PW6B95-D3(BJ)//ωB97X-D3(BJ) gives an intermediate in the gas-phase exchange of ligands between AlH(CH3)2 and BH3 to give AlH2(CH3) and BH2CH3 (S = 0, new bonds formed and old bonds not yet broken) (remark: not checked against measurements) an enthalpy at 298 K relative to the separated reactants of -142.3 kJ/mol.
PBE0-D3(BJ)//ωB97X-D3(BJ) predicts that the exit-channel complex of the gas-phase MoBr4 + AlH3 → MoHBr3 + AlH2Br ligand exchange (triplet electronic state) (remark: not checked against measurements) has an enthalpy at 298 K relative to the separated reactants of -159.5 kJ/mol.